DFT results

According to LAK on r2SCAN geometries, an O atom (bonded to 1 Ga and 3 Zn; 3.04 Å from the defect) at interstitial H (charge -1; as a hydroxyl; nearest metals Zn at 2.5 Å, Zn at 2.5 Å, Zn at 2.6 Å, Ga at 2.7 Å and In at 2.8 Å) in amorphous mixed oxide of indium, gallium and zinc in the atomic proportions 1:1:2 (remark: such values missed their lab check; a learned potential made the glass; metals trap two of the electrons, and in HSE06 such forms are almost never as stable as charge +1; includes a lasting rearrangement of the glass) has a ¹⁷O quadrupole coupling constant (C_Q) of -1.60 MHz.
According to HSE06 on r2SCAN geometries, an O atom (bonded to 4 In; to 3 In without the defect; 3.28 Å from the defect) at interstitial H (charge -1; as a hydroxyl; nearest metals In at 2.6 Å, In at 2.6 Å, In at 2.8 Å, In at 2.9 Å and In at 3.0 Å) in In₂O₃ (amorphous) (remark: such values missed their lab check; a learned potential made the glass; it may ionize in a larger cell; metals trap two of the electrons, and in HSE06 such forms are almost never as stable as charge +1; includes a lasting rearrangement of the glass) has a ¹⁷O quadrupole coupling constant (C_Q) of 2.31 MHz.
At the r2SCAN level, an O atom (bonded to 2 Ga and 1 Zn; to 1 In and 2 Ga without the defect; 3.38 Å from the defect) at an O vacancy (charge 0; the missing O was bonded to 1 In and 2 Zn; nearest metals In at 2.0 Å, Zn at 2.2 Å, Zn at 2.6 Å, Ga at 3.1 Å and Ga at 3.3 Å) in amorphous InGaZnO4 of low density (4.75 g/cm³) (remark: such values missed their lab check; a learned potential made the glass; includes a lasting rearrangement of the glass; the sign means little, as η is near 1) shows a ¹⁷O quadrupole coupling constant (C_Q) of 4.20 MHz and a quadrupole asymmetry parameter η of 0.95.
At the LAK on r2SCAN geometries level, an O atom (bonded to 3 In; to 3 In and 1 Zn without the defect; 2.99 Å from the defect) at an O vacancy (charge 0; the missing O was bonded to 2 In and 1 Zn; nearest metals Zn at 1.7 Å, In at 1.7 Å, In at 2.1 Å, In at 3.2 Å and In at 3.4 Å) in amorphous In-Zn oxide (In:Zn = 1:1) (remark: such values missed their lab check; a learned potential made the glass) shows a ¹⁷O quadrupole coupling constant (C_Q) of 4.43 MHz.
At the LAK on r2SCAN geometries level, an O atom (bonded to 3 In and 1 Ga; 3.37 Å from the defect) at interstitial H (charge +1; as a hydroxyl; nearest metals Ga at 2.4 Å, Ga at 2.5 Å, In at 2.5 Å, In at 2.6 Å and Ga at 3.1 Å) in a-InGaO (In:Ga = 1:1) (remark: such values missed their lab check; a learned potential made the glass) shows a ¹⁷O quadrupole coupling constant (C_Q) of -2.81 MHz.
At the HSE06 on r2SCAN geometries level, an O atom (bonded to 2 Ga and 1 Zn; 3.41 Å from the defect) at an O vacancy holding one H (charge +1; as H on metal; the missing O was bonded to 2 Ga and 2 Zn; nearest metals Zn at 1.6 Å, Zn at 1.9 Å, Ga at 3.1 Å, Zn at 3.1 Å and Ga at 3.2 Å) in a-GaZnO (Ga:Zn = 1:1) (remark: such values missed their lab check; a learned potential made the glass; includes a lasting rearrangement of the glass) shows a ¹⁷O quadrupole coupling constant (C_Q) of 5.33 MHz.
At the LAK on r2SCAN geometries level, an O atom (bonded to 1 In, 2 Ga and 1 Zn; 3.00 Å from the defect) at an O vacancy (charge 0; the missing O was bonded to 3 In and 1 Zn; nearest metals In at 1.8 Å, In at 2.0 Å, Zn at 2.1 Å, In at 2.6 Å and Ga at 3.3 Å) in amorphous mixed oxide of indium, gallium and zinc in the atomic proportions 2:1:1 (remark: such values missed their lab check; a learned potential made the glass) shows a ¹⁷O quadrupole coupling constant (C_Q) of 1.79 MHz.
At the LAK on r2SCAN geometries level, an O atom (bonded to 1 In and 3 Zn; 3.97 Å from the defect) at interstitial H (charge +1; as a hydroxyl; nearest metals Zn at 2.4 Å, Zn at 2.4 Å, Zn at 2.5 Å, Zn at 2.9 Å and Zn at 2.9 Å) in a-InZnO (In:Zn = 1:3) (remark: such values missed their lab check; a learned potential made the glass) shows a ¹⁷O quadrupole coupling constant (C_Q) of 1.37 MHz.
At the HSE06 on r2SCAN geometries level, an O atom (bonded to 3 In and 1 Ga at 2.13 to 2.27 Å) in amorphous In-Ga-Zn oxide (In:Ga:Zn = 3:1:1) (defect-free, quenched sample 2) (remark: such values missed their lab check; a learned potential made the glass) shows a ¹⁷O quadrupole coupling constant (C_Q) of 2.10 MHz.
At the HSE06 on r2SCAN geometries level, an O atom (bonded to 4 In; 3.58 Å from the defect) at an O vacancy holding one H (charge +1; as H on metal; the missing O was bonded to 1 In, 1 Ga and 1 Zn; nearest metals Ga at 2.0 Å, Zn at 2.0 Å, In at 2.2 Å, In at 3.2 Å and In at 3.3 Å) in amorphous mixed oxide of indium, gallium and zinc in the atomic proportions 4:2:3 (remark: such values missed their lab check; a learned potential made the glass; includes a lasting rearrangement of the glass) shows a ¹⁷O quadrupole coupling constant (C_Q) of 2.02 MHz.
According to HSE06 on r2SCAN geometries, an O atom (bonded to 2 In and 1 Ga; 3.14 Å from the defect) at an O vacancy holding two H (charge +2; as one H on metal and a hydroxyl; the missing O was bonded to 2 In, 1 Ga and 1 Zn; nearest metals Ga at 1.8 Å, In at 2.2 Å, Zn at 2.5 Å, In at 2.5 Å and In at 3.6 Å) in amorphous mixed oxide of indium, gallium and zinc in the atomic proportions 2:3:1 (remark: such values missed their lab check; a learned potential made the glass) has a ¹⁷O quadrupole coupling constant (C_Q) of 5.55 MHz.
At the r2SCAN with semicore states level, an O atom (bonded to 2 In and 1 Zn at 1.91 to 2.09 Å) in amorphous In-Ga-Zn oxide (In:Ga:Zn = 2:2:1) (defect-free, quenched sample 4) (remark: such values missed their lab check; a learned potential made the glass) shows a ¹⁷O quadrupole coupling constant (C_Q) of 5.87 MHz.
According to HSE06 on r2SCAN geometries, an O atom (bonded to 1 In and 2 Zn at 1.90 to 2.06 Å) in amorphous mixed oxide of indium, gallium and zinc in the atomic proportions 2:1:2 (defect-free, melt-quenched sample 4) (remark: such values missed their lab check; a learned potential made the glass) has a ¹⁷O quadrupole coupling constant (C_Q) of 4.09 MHz.
At the HSE06 on r2SCAN geometries level, an O atom (bonded to 2 In and 2 Zn; 2.61 Å from the defect) at interstitial H (charge -1; as H on metal; nearest metals Zn at 1.7 Å, In at 2.0 Å, Ga at 2.9 Å, Zn at 2.9 Å and Zn at 3.2 Å) in amorphous mixed oxide of indium, gallium and zinc in the atomic proportions 3:1:2 (remark: such values missed their lab check; a learned potential made the glass; usually not the lowest form at this charge) shows a ¹⁷O quadrupole coupling constant (C_Q) of -1.18 MHz.
At the r2SCAN level, an O atom (bonded to 3 In and 1 Ga; 3.37 Å from the defect) at interstitial H (charge -1; as H on metal; nearest metals In at 1.8 Å, In at 2.0 Å, Ga at 2.8 Å, In at 3.0 Å and Ga at 3.7 Å) in a-InGaO (In:Ga = 3:1) (remark: such values missed their lab check; a learned potential made the glass; usually not the lowest form at this charge) shows a ¹⁷O quadrupole coupling constant (C_Q) of 2.53 MHz and a quadrupole asymmetry parameter η of 0.56.
At the r2SCAN with semicore states level, an O atom (bonded to 4 In at 2.08 to 2.26 Å) in amorphous mixed oxide of indium, gallium and zinc in the atomic proportions 10:1:1 (defect-free, melt-quenched sample 2) (remark: such values missed their lab check; a learned potential made the glass) shows a ¹⁷O quadrupole coupling constant (C_Q) of -2.83 MHz.
At the r2SCAN with semicore states level, an O atom (bonded to 3 Ga at 1.81 to 1.97 Å) in a-InGaO (In:Ga = 1:5) (defect-free, melt-quenched sample 1) (remark: such values missed their lab check; a learned potential made the glass) shows a ¹⁷O quadrupole coupling constant (C_Q) of 5.42 MHz.
At the r2SCAN level, an O atom (bonded to 1 In and 3 Zn; 3.64 Å from the defect) at an O vacancy holding one H (charge +1; as H on metal; the missing O was bonded to 3 In; nearest metals In at 2.1 Å, In at 2.2 Å, In at 2.9 Å, In at 3.5 Å and Zn at 3.6 Å) in amorphous In-Zn oxide (In:Zn = 1:5) (remark: such values missed their lab check; a learned potential made the glass) shows a ¹⁷O quadrupole coupling constant (C_Q) of 2.84 MHz and a quadrupole asymmetry parameter η of 0.64.
According to LAK on r2SCAN geometries, an O atom (bonded to 1 Ga and 2 Zn; to 1 Ga and 3 Zn without the defect; 3.98 Å from the defect) at interstitial H (charge +1; as a hydroxyl; nearest metals Zn at 2.5 Å, Zn at 2.7 Å, Zn at 2.8 Å, Ga at 2.8 Å and Ga at 3.1 Å) in amorphous Ga-Zn oxide (Ga:Zn = 1:2) (remark: such values missed their lab check; a learned potential made the glass; includes a lasting rearrangement of the glass) has a ¹⁷O quadrupole coupling constant (C_Q) of -3.29 MHz.
At the HSE06 on r2SCAN geometries level, an O atom (bonded to 4 Zn; 2.68 Å from the defect) at interstitial H (charge -1; as H on metal; nearest metals Zn at 1.6 Å, Zn at 1.8 Å, Zn at 1.9 Å, Zn at 3.3 Å and Zn at 3.4 Å) in a-GaZnO (Ga:Zn = 1:5) (remark: such values missed their lab check; a learned potential made the glass; usually not the lowest form at this charge) shows a ¹⁷O quadrupole coupling constant (C_Q) of 1.81 MHz.
At the LAK on r2SCAN geometries level, an O atom (bonded to 4 In at 2.07 to 2.28 Å) in amorphous mixed oxide of indium, gallium and zinc in the atomic proportions 5:1:6 (defect-free, melt-quenched sample 2) (remark: such values missed their lab check; a learned potential made the glass; the sign means little, as η is near 1) shows a ¹⁷O quadrupole coupling constant (C_Q) of 1.85 MHz.
At the HSE06 on r2SCAN geometries level, an O atom (of a hydroxyl; neighbours In at 2.25 Å (which has 6 O), In at 2.33 Å (5 O), In at 2.42 Å (6 O); H at 0.988 Å; 0.99 Å from the defect) at interstitial H (charge -1; as a hydroxyl; nearest metals Zn at 2.6 Å, In at 2.8 Å, In at 2.9 Å, In at 3.1 Å and In at 3.1 Å) in amorphous mixed oxide of indium, gallium and zinc in the atomic proportions 5:1:3 (remark: such values missed their lab check; a learned potential made the glass; metals trap two of the electrons, and in HSE06 such forms are almost never as stable as charge +1; includes a lasting rearrangement of the glass) shows a ¹⁷O quadrupole coupling constant (C_Q) of -4.87 MHz and a quadrupole asymmetry parameter η of 0.77.
According to LAK on r2SCAN geometries, an O atom (bonded to 3 Ga; 3.13 Å from the defect) at an O vacancy (charge +2; the missing O was bonded to 3 Ga; nearest metals Ga at 2.0 Å, Ga at 2.1 Å, Ga at 2.2 Å, Ga at 2.9 Å and Ga at 3.5 Å) in amorphous In-Ga-Zn oxide (In:Ga:Zn = 1:4:1) (remark: such values missed their lab check; a learned potential made the glass; includes a lasting rearrangement of the glass) has a ¹⁷O quadrupole coupling constant (C_Q) of 3.26 MHz.
According to HSE06 on r2SCAN geometries, an O atom (bonded to 4 Ga; 3.75 Å from the defect) at interstitial H (charge -1; as a hydroxyl; nearest metals Ga at 2.4 Å, Ga at 2.4 Å, Ga at 2.5 Å, Ga at 2.8 Å and Ga at 3.2 Å) in amorphous Ga2O3 (remark: such values missed their lab check; a learned potential made the glass; metals trap two of the electrons, and in HSE06 such forms are almost never as stable as charge +1; includes a lasting rearrangement of the glass; the sign means little, as η is near 1) has a ¹⁷O quadrupole coupling constant (C_Q) of 3.00 MHz.